{"compound": "Cs3AuSn4", "space_group": "Pmmn", "system": "119Sn Mössbauer spectrum", "method": "r²SCAN", "mean isomer shift against CaSnO3 or SnO2 [mm/s]": 2.31}
{"compound": "CaAu2SiTe4", "space_group": "I222", "method": "r2SCAN+rVV10", "band centre from the valence band top (filled shells, Te 5p) [eV]": -2.73}
{"compound": "SrYIn", "space_group": "I4/mmm", "method": "r²SCAN", "plasmonic quality −ε1/ε2 at 633 nm": 0.20, "sunlight absorbed by an opaque piece [%]": 48, "daylight through a 10 nm film [%]": 32, "width of hyperbolic range [eV]": 0.00, "mean interband ε2 from 800 to 2500 nm": 23}
{"compound": "CaPdIn5", "space_group": "P4/mmm", "method": "r²SCAN", "shear modulus [GPa]": 26.8, "Young's modulus [GPa]": 69.6, "Poisson ratio": 0.30, "density [g/cm³]": 7.19, "hydrostatic bulk modulus [GPa]": 57.3, "universal anisotropy index": 0.19}